Computed values

HSE06 hybrid DFT predicts that wurtzite cadmium(II) telluride (space group P6<sub>3</sub>mc) (+1% uniaxial strain along [0001], other dimensions held) has a mean nearest-neighbour distance of 2.849 Å, a shortest center-to-vertex distance in the Te coordination polyhedron of 2.849 Å and a maximum first-shell bond length around tellurium of 2.861 Å.